DFT results

We ran HSE06 on r2SCAN+rVV10 geometries on (Ga, V) co-doped monoclinic Hf0.5Zr0.5O2 (P21/c) with 9.38% Ga and 9.38% V on the cation sites (zero pressure, one Hf13Zr13Ga3V3O64 SQS) (remark: not checked against measurements) and found that its highest filled level relative to the polar Pca21 phase's (aligned at the anions) is 0.11 eV and its lowest empty level relative to the polar Pca21 phase's (aligned at the anions) is 0.32 eV.

When a calcium dopant on a silicon site in tantalum disilicide (P6222) (rich limits from the elemental reference phases or the onset of spontaneous vacancy formation, neglecting secondary compound phases) is calculated with optB86b-vdW on r2SCAN geometries (remark: not checked against measurements), the solution energy (Ta-rich, Ca from bulk Ca) is 2.45 eV and the solution energy (Si-rich, Ca from bulk Ca) is 3.13 eV.

When Ga on Mg's site next to N on O's site in MgO (Fm-3m) (in its lowest form at each charge) is calculated with DD-r2SCAN (remark: the pair may not be bound; the supercell may bias an open shell's anisotropy; not checked against measurements), the slope of the formation energy with tensile biaxial strain in the (001) plane (charge +2, Fermi level at the valence band top, minimum over orientations) is -108 meV/%, the slope of the formation energy with tensile biaxial strain in the (001) plane (charge +2, Fermi level at the valence band top, maximum over orientations) is -75 meV/%, the slope of the formation energy with tensile strain under uniaxial stress along [110] (charge +2, Fermi level at the valence band top, minimum over orientations) is -51 meV/% and the slope of the formation energy with tensile strain under uniaxial stress along [110] (charge +2, Fermi level at the valence band top, maximum over orientations) is -35 meV/%.

We ran PBEsol on C diffusion along the coincidence interface of Ir(111) with TiN(001) (coincidence-site match of 16:11 surface cells, θ = 4.3°, TiN strain 3.6%, 0.3%) (remark: the same calculation in r2SCAN missed its lab check; an idealized interface) and found that its migration barrier of the interstitial C (along [-101]) is 2.38 eV and its migration barrier of the interstitial C (along [1-21]) is 2.38 eV.

We ran optB88-vdW on rev-vdW-DF2 geometries on an ordered monolayer of the phosphonic acid C11H23O3P (R-PO(OH)2 → RPO3H* + ½ H2, R = undec-10-enyl) on clean Cu(100) single-crystal surface (areal density 5.26 nm⁻², 2-molecule supercell) (remark: not checked against measurements; a proton has passed between the heads, so the equation gives their average form) and found that its reaction energy per molecule (from the uncoated surface and the gas, negative if favourable) is -2.97 eV.

When near-interface Ga vacancy in a pseudomorphic Al0.5Ga0.5N/GaN(0001) heterostructure (1.0 Å into GaN off interface 1, the Ga polar face (0001) of GaN abutting Al0.5Ga0.5N, 4 N bonds, Fermi level at the valence-band edge of GaN, Ga referenced to α-Ga) is calculated with HISS (remark: one site in one model; the defect moves or rebonds away from this site; includes a wider rearrangement of the stack; a hybrid's energy for a metal is a doubtful reference; not checked against measurements), the formation energy (charge +3) is 5.01 eV.

When a silver dopant on an aluminum site in aluminium nitride (+1 charge state with 3 unpaired e⁻) is calculated with HSE06 (remark: from a small supercell, whose images affect the defect strongly), the on-site force constant of Ag (softest direction) is 10.2 eV/Å², the on-site force constant of Ag (intermediate direction) is 10.3 eV/Å² and the on-site force constant of Ag (stiffest direction) is 10.3 eV/Å².

When the open [11-2] step on the (111) surface of platinum (Fm-3m) (non-reconstructed (465) vicinal slab, 1 ML step height, 13.8 Å terrace width) is calculated with r2SCAN+rVV10 on rescaled PBEsol geometries (remark: run without spin, though a magnetic state lies lower; such dipoles came out smaller than the few measured ones), the step dipole moment per period (positive if it lowers the work function) is 0.302 D.

We ran r²SCAN on grain-boundary S in bcc W, S3 (112)[1-10] symmetric tilt boundary (most stable interstitial site, solute coverage of 1 atom per 0.74 nm²) (remark: this method missed its lab check) and found that its segregation energy from a substitutional site in bulk W (negative if bound) is 0.39 eV.

We ran HISS on a vanadium dopant on a tin site in tetragonal rutile tin(IV) oxide (M_tot = 1 μ_B at q = +2, M_tot = 0 μ_B at q = +1) (remark: this method missed its lab check) and found that its transition level above valence band (+2/+1) is 0.84 eV and its transition level below conduction band (+2/+1) is 3.21 eV.

When a substitutional antimony atom in diamond (carbon) (charge 0, spin 1/2, about C3v symmetry, nucleus: C with 4 C at 1.53 to 1.55 Å, 4.39 Å from the atom with the most spin, mean of 3 alike) is calculated with r2SCAN on HSE06 geometries (remark: the cell is far too small for this state; in a test radical the isotropic part was over 25% off the all-electron value), the isotropic ¹³C hyperfine coupling a is 39.7 MHz and the axial ¹³C hyperfine coupling b (A∥ = a + 2b) is 0.54 MHz.

We ran r2SCAN with semicore states on an O atom (bonded to 2 Ga and 1 Zn at 1.83 to 2.01 Å) in amorphous oxide of Ga and Zn in the atomic ratio 1:1 (defect-free, melt-quenched sample 8) (remark: such values missed their lab check; a learned potential made the glass) and found that its quadrupole coupling C_Q of ¹⁷O is 5.15 MHz.

When a loss peak (mostly the antisymmetric N-H stretch of weakly hydrogen-bonded NH2 bonded to Si) in the infrared difference spectrum (after less before, reacting groups only, field normal to the surface, 20 cm-1 line width) of the step N-H* + Ru(EtCp)(dmpd) → N-Ru(EtCp)* + Hdmpd (dmpd = 2,4-dimethylpentadienyl) on (0001) face of beta-Si3N4 carrying 6.0 NH2 sites and 6.0 NH sites per nm² (1.5 nm² per periodic cell) is calculated with r2SCAN+rVV10 (remark: such values missed their lab check in r2SCAN+rVV10; the product may have lower forms), the harmonic wavenumber is 3605 cm-1.

We ran r²SCAN on Zn+Si co-substituted rocksalt Al0.67Sc0.33N (cation-site fractions: 8.33% Zn, 8.33% Si) (zero pressure, one Al24Sc16Si4Zn4N48 SQS) (remark: the same calculation in r2SCAN+rVV10 missed its lab check) and found that its energy relative to the wurtzite phase is 228.2 meV per formula unit.

We ran r2SCAN+rVV10 on the band of the wag of SiH2 bonded to C and Ge (mixed with the rock of CH3 bonded to Si; Si-C stretch of CH3 bonded to Si; one mode per cell) at the reacting site after the step SiH3CH3(g) → SiH2CH3* + H* (at two bonded surface atoms (bare Ge and bare Ge)) on otherwise hydrogen-terminated Ge(110) surface (1.4 nm² per periodic cell) (remark: not checked against measurements; the product may have lower forms) and found that its infrared intensity (per cell, field normal to the surface) is 7.0 km/mol.

When an ordered monolayer of the alkyne C6H10 (R-C≡CH → RCC* + ½ H2, R = butyl) on clean Ir(111) single-crystal surface (areal density 5.24 nm⁻², 1-molecule supercell) is calculated with r2SCAN+rVV10 on rev-vdW-DF2 geometries (remark: this kind of calculation missed its lab check; such changes were mostly too negative), the change in work function on coating is -2.66 eV.

We ran PBEsol ΔSCF on r2SCAN geometries on a pair made of a magnesium dopant on a scandium site and a nitrogen dopant on an oxygen site in cubic scandium sesquioxide (Ia-3) (charge 0, on the Sc site with 6 O at 2.08 to 2.16 Å, atom: N with 1 O at 1.56 Å and 3 Sc at 2.04 to 2.24 Å, part of the defect) (remark: such values missed their lab check) and found that its core-level N 1s binding-energy shift (relative to N on O's site at charge -1) is 2.67 eV.

When the aqueous cleavage of the Hf-O bond of Hf(OH)3-OTi(OH)3 (a cluster model of doped or mixed HfO2) by H2O2 (keeping its O-O bond) (3 further explicit waters, etchant at 1 mol/L, a path on which the metal first binds the new group) is calculated with r2SCAN-D4/SMD//B3LYP-D4 (remark: this method missed its lab check; the metal has fewer neighbors than in many solids, so may react far more easily than its film; the metal may hold too few waters; ωB97M-V's barriers on metals are below measured ones; forms with a further bridge, which can be much lower, were left out), the Gibbs energy barrier at 25 °C (largest rise from the reactants or any minimum reached first) is 54.1 kJ/mol and the log10 of the Eyring rate per bond in s⁻¹ (25 °C, 1 mol/L of etchant) is 3.3.

When the band of the antisymmetric deformation of CH3 bonded to C (4 modes per cell) at the reacting site after the step O-H* + AlEt3 → O-AlEt2* + C2H6 on hydroxylated m-HfO2(-111) surface (OH coverage: 2.3 nm⁻² terminal, 2.3 nm⁻² bridging) (1.3 nm² per periodic cell) is calculated with rev-vdW-DF2 (remark: such values missed their lab check in r2SCAN+rVV10; the product may have lower forms), the harmonic wavenumber (intensity-weighted mean) is 1436 cm-1.

We ran optB88-vdW//rev-vdW-DF2 on the dissociation of adsorbed PF into adsorbed F and P on Al-terminated Ni2Al3(10-11) (remark: not checked against measurements) and found that its reaction energy (each species adsorbed separately) is -2.42 eV.

We ran HISS on a missing O atom near the interface of SiO2 with 4H-SiC(1-100) (distance to interface 1 = 3.1 Å, in a-SiO2, Si coordination number 2) (remark: one site in one model; shallow levels aren't counted) and found that its stable charge across the gap of 4H-SiC is 0.00 e.

When a Si atom (bonded to 4 N at 1.70 to 1.84 Å; 1.9 Å from the defect's centre; 3.6 Å into the amorphous Si2N2O from the other interface) at an N vacancy (charge +1; 4.6 Å into the amorphous Si2N2O from the interface) in a stack of Si2N2O layer on the (001) surface of silicon is calculated with PBEsol ΔSCF on HSE06 geometries (remark: atoms' shifts narrowly missed their lab check; one small model of the interface; the frozen core made Si's shifts 12% too large in test molecules; includes this model's interface dipole), the core-level Si 2p binding-energy shift (relative to the mean line inside the Si without the defect) is 3.04 eV, the initial-state part of the Si 2p shift (relative to the mean line inside the Si without the defect) is 1.83 eV and the final-state (screening) part of the Si 2p shift (relative to the mean line inside the Si without the defect) is 1.21 eV.

We ran rev-vdW-DF2 on the splitting of surface-bound MoOI2 into surface-bound MoI2 and one oxygen adatom on the molybdenum/silicon-terminated (110) face of tetragonal MoSi2 (remark: this method puts whole depositions too far uphill) and found that its reaction energy (each species adsorbed separately) is 0.46 eV.

When Mg/Si co-substituted wurtzite GaN with cation-site fractions of 8.33% Mg and 8.33% Si ((0001) epitaxial film, 0% biaxial strain, alloy modeled by one Ga40Mg4Si4N48 SQS, polarization reversal of 48 formula units along the lowest path found without constraints) is calculated with r2SCAN+rVV10 (remark: not checked against measurements), the switching barrier is 107.5 meV per formula unit.